Relaxed structures from a DFT study of Al(CH3)2Cl adsorbed on Al-terminated RuAl(100) precovered with 1.9 dmbd per nm²

They can include metastable forms and reference structures, such as a clean host or a free molecule. Learned potentials proposed many of the starting structures, and made any amorphous part.

A slab (Al73C20ClH36Ru54), relaxed in rev-vdW-DF2 with the first 72 atoms held:
184
Lattice="12.6974 0 0 0 12.6974 0 0 0 32.5" pbc="T T F"
Al 0 0 6
Al 4.233 0 6
Al 8.465 0 6
Al 2.116 2.116 6
Al 6.349 2.116 6
Al 10.581 2.116 6
Al 0 4.233 6
Al 4.233 4.233 6
Al 8.465 4.233 6
Al 2.116 6.349 6
Al 6.349 6.349 6
Al 10.581 6.349 6
Al 0 8.465 6
Al 4.233 8.465 6
Al 8.465 8.465 6
Al 2.116 10.581 6
Al 6.349 10.581 6
Al 10.581 10.581 6
Ru 2.116 0 7.496
Ru 6.349 0 7.496
Ru 10.581 0 7.496
Ru 0 2.116 7.496
Ru 4.233 2.116 7.496
Ru 8.465 2.116 7.496
Ru 2.116 4.233 7.496
Ru 6.349 4.233 7.496
Ru 10.581 4.233 7.496
Ru 0 6.349 7.496
Ru 4.233 6.349 7.496
Ru 8.465 6.349 7.496
Ru 2.116 8.465 7.496
Ru 6.349 8.465 7.496
Ru 10.581 8.465 7.496
Ru 0 10.581 7.496
Ru 4.233 10.581 7.496
Ru 8.465 10.581 7.496
Al 0 0 8.993
Al 4.233 0 8.993
Al 8.465 0 8.993
Al 2.116 2.116 8.993
Al 6.349 2.116 8.993
Al 10.581 2.116 8.993
Al 0 4.233 8.993
Al 4.233 4.233 8.993
Al 8.465 4.233 8.993
Al 2.116 6.349 8.993
Al 6.349 6.349 8.993
Al 10.581 6.349 8.993
Al 0 8.465 8.993
Al 4.233 8.465 8.993
Al 8.465 8.465 8.993
Al 2.116 10.581 8.993
Al 6.349 10.581 8.993
Al 10.581 10.581 8.993
Ru 2.116 0 10.489
Ru 6.349 0 10.489
Ru 10.581 0 10.489
Ru 0 2.116 10.489
Ru 4.233 2.116 10.489
Ru 8.465 2.116 10.489
Ru 2.116 4.233 10.489
Ru 6.349 4.233 10.489
Ru 10.581 4.233 10.489
Ru 0 6.349 10.489
Ru 4.233 6.349 10.489
Ru 8.465 6.349 10.489
Ru 2.116 8.465 10.489
Ru 6.349 8.465 10.489
Ru 10.581 8.465 10.489
Ru 0 10.581 10.489
Ru 4.233 10.581 10.489
Ru 8.465 10.581 10.489
Al 4.228 4.223 11.944
Al 0.013 0.003 11.97
Al 8.471 -0.001 11.977
Al 2.099 2.129 11.971
Al 6.349 2.113 11.954
Al 10.585 2.117 11.975
Al 8.476 4.243 11.956
Al 12.692 4.23 11.968
Al 2.103 6.339 11.972
Al 6.354 6.355 11.966
Al 10.578 6.354 11.989
Al 4.235 8.479 11.964
Al 8.468 8.459 11.967
Al 12.69 8.472 11.971
Al 2.105 10.569 11.958
Al 6.348 10.58 11.964
Al 10.58 10.583 11.973
Al 4.253 12.683 11.973
Ru 2.139 0.008 13.462
Ru 6.342 -0.001 13.548
Ru 10.634 0.01 13.514
Ru 4.218 2.085 13.496
Ru 8.483 2.107 13.49
Ru 12.672 2.084 13.542
Ru 2.109 4.239 13.522
Ru 10.58 4.201 13.542
Ru 6.353 4.267 13.496
Ru 4.224 6.355 13.467
Ru 2.129 8.429 13.503
Ru 6.328 8.433 13.523
Ru 4.232 10.58 13.539
Ru 8.488 10.599 13.502
Ru 0.023 6.351 13.555
Ru 8.425 6.352 13.564
Ru 10.58 8.51 13.558
Ru 12.647 10.632 13.551
Al 6.35 2.141 14.716
Al 4.233 4.219 14.695
Al 2.094 10.572 14.703
Al 6.366 10.561 14.74
Al 8.496 0.012 14.85
Al 0.003 4.204 14.768
Al 8.456 4.211 14.763
Al 10.577 6.352 14.756
Al 0.019 8.499 14.764
Al 8.445 8.491 14.765
Al 2.116 2.101 14.859
Al 4.219 8.44 14.879
Al 0.122 0.033 15.036
Al 10.551 2.05 15.025
Al 2.17 6.337 15.003
Al 6.254 6.351 15.028
Al 4.206 12.694 14.99
Al 10.547 10.68 15.051
C 3.847 0.149 17.033
C 0.809 0.213 17.002
C 10.219 1.637 17.036
C 5.677 6.426 17.022
C 2.595 6.453 17.02
C 10.289 11.227 17.045
C 9.04 0.762 17.242
C 1.67 1.418 17.238
H 5.15 5.475 17.212
H 1.366 11.974 17.184
C 9.077 12.066 17.248
C 3.06 1.358 17.311
H 7.771 2.514 17.301
H 4.861 2.556 17.313
H 12.648 2.737 17.264
H 3.103 5.505 17.259
C 3.439 7.63 17.317
C 4.831 7.618 17.305
H 1.694 8.907 17.34
H 7.937 10.258 17.328
H 11.214 11.746 17.325
H 3.316 11.917 17.291
H 6.855 0.991 17.443
H 11.135 1.162 17.405
H 6.634 8.762 17.445
H 6.907 11.704 17.446
H 4.809 0.171 17.57
H 10.084 2.593 17.57
H 1.651 6.499 17.587
H 5.185 9.773 17.644
H 10.215 10.307 17.649
H 12.685 0.229 17.736
C 7.798 1.489 17.709
H 3.398 3.502 17.673
H 1.458 3.571 17.698
H 6.578 6.443 17.661
H 3.195 9.779 17.744
C 7.883 11.28 17.726
C 3.876 2.524 17.808
C 0.916 2.619 17.779
C 2.671 8.819 17.845
C 5.616 8.783 17.856
H 7.818 1.587 18.811
H 0.679 2.457 18.847
H 7.902 11.196 18.829
H 4.07 2.397 18.89
H 2.452 8.668 18.918
H 5.709 8.689 18.955
H 3.915 5.902 19.694
Cl 0.529 6.711 20.586
C 3.926 6.061 20.785
H 4.23 7.111 20.938
H 4.706 5.422 21.222
Al 2.164 5.742 21.555
H 0.858 4 22.902
C 1.714 4.659 23.112
H 2.553 4.037 23.456
H 1.412 5.306 23.952
